compound  symmetry  case  method  remark  result
bixbyite In2O3  -  Ti–O defect pair (Ti(In)–O(i)), charge 0, spin 1/2, on the In site with 6 O at a mean 2.19 Å, about C1 symmetry, nucleus: In with 6 O at 2.12 to 2.27 Å, 2.64 Å from the atom with the most spin  DD-PBE0 on HSE06 geometries  this charge is never the stable one; the sign means little, as η is near 1  quadrupole coupling eQVzz/h of ¹¹⁵In 156 MHz
monoclinic InGaZnO4  No. 10  substitutional S on the O site (SO), Ga and Zn ordered in rows, charge +3, spin 1/2, on the O site with 3 In and 1 Zn at a mean 2.12 Å, about C1 symmetry, nucleus: In with 6 O at 2.13 to 2.23 Å, 3.42 Å from the atom with the most spin  DFT-HSE06  this charge is never the stable one  quadrupole coupling eQVzz/h of ¹¹⁵In 165 MHz; field-gradient asymmetry η 0.73; net spin on the atom (in its Voronoi cell) -0.003 electrons; net s spin on the atom (in its PAW sphere) -0.002 electrons; net p spin on the atom (in its PAW sphere) -0.002 electrons